Simulation summary

| crystal | symmetry | case | method | remark | result |
|---|---|---|---|---|---|
| WGeSi | - | (100) thin film, slab thickness of about 8 Å | DFT (LDA) | - | D(E) averaged from about 0.2 eV below to about 0.2 eV above EF 0.544 states/eV per atom |
| AuPdZn2 (110) surface | Fm-3m | d_slab = 8.8 Å | DFT-PBEsol | doubtful | D(E) averaged from about 0.2 eV below to about 0.2 eV above EF 0.382 states/eV per atom |
| 1T-titanium(IV) selenide | - | nanosheet, 1-layer-thick film | PBE+D3(BJ) | - | D(E) averaged from about 0.2 eV below to about 0.2 eV above EF 0.306 states/eV per atom |
| VO2 | - | (100) film, about 11 Å thick, with Se for the outermost O | DFT (LDA) | - | D(E) averaged from about 0.2 eV below to about 0.2 eV above EF 0.485 states/eV per atom; DOS spin polarization near EF 77.62 %; largest atomic spin magnetic moment 1.421 Bohr magnetons |
| Janus PtSSe | P3m1 | sheet, 3 layers | r²SCAN+rVV10 | doubtful | D(E) averaged from about 0.2 eV below to about 0.2 eV above EF 0.123 states/eV per atom |
| NiSi | Pmmn | (100) surface, 7.4 Å film | DFT-PBE | - | D(E) averaged from about 0.2 eV below to about 0.2 eV above EF 0.443 states/eV per atom |
| Hf2TiN3 (010) surface | Immm | d_slab = 4.5 Å | r²SCAN+rVV10 | - | D(E) averaged from about 0.2 eV below to about 0.2 eV above EF 0.547 states/eV per atom |
| Ca2Au2Pb (100) surface | P4/mbm | d_slab = 4.0 Å | DFT-PBEsol | doubtful | D(E) averaged from about 0.2 eV below to about 0.2 eV above EF 0.604 states/eV per atom |
| MnFePtCo | P4mm | (110) surface, 4.0 Å film | DFT-PBEsol | - | D(E) averaged from about 0.2 eV below to about 0.2 eV above EF 0.651 states/eV per atom; DOS spin polarization near EF -22.54 %; largest atomic spin magnetic moment 3.579 Bohr magnetons |
| NiFe | - | (101) thin film, slab thickness of about 10 Å | DFT (LDA) | - | D(E) averaged from about 0.2 eV below to about 0.2 eV above EF 0.973 states/eV per atom; DOS spin polarization near EF -42.07 %; largest atomic spin magnetic moment 2.608 Bohr magnetons |
| HfZr2N3 | P-3m1 | - | DFT-PBEsol | - | D(E) averaged from about 0.2 eV below to about 0.2 eV above EF 0.313 states/eV per atom; shear modulus (VRH average) 165.2 GPa; Hill-averaged Young's modulus 413.0 GPa; c11 484.0 GPa; c12 151.5 GPa; c13 190.8 GPa |
| NiHg2CdPb2 (11-20) surface | R-3m | d_slab = 4.6 Å | DFT-PBE | - | D(E) averaged from about 0.2 eV below to about 0.2 eV above EF 0.494 states/eV per atom |
| α-molybdenum digermanide (010) surface | - | d_slab = 7.0 Å | DFT-PBEsol | - | D(E) averaged from about 0.2 eV below to about 0.2 eV above EF 0.471 states/eV per atom |
| PbSnSe3 | P3m1 | nanosheet, 3 ML | rev-vdW-DF2 | - | D(E) averaged from about 0.2 eV below to about 0.2 eV above EF 0.281 states/eV per atom |
| TaW | Cmmm | - | DFT-PBEsol | - | D(E) averaged from about 0.2 eV below to about 0.2 eV above EF 0.716 states/eV per atom; ⟨vF⟩ 6.618 10⁵ m/s |
| HfZrSe2Te2 | P2/m | - | DFT-r2SCAN | - | D(E) averaged from about 0.2 eV below to about 0.2 eV above EF 0.157 states/eV per atom |